monoclinic TaAu5 [C2/m], at 9 GPa
functional: r²SCAN
remark: without LO-TO splitting
highest zone-center phonon frequency: 174 cm⁻¹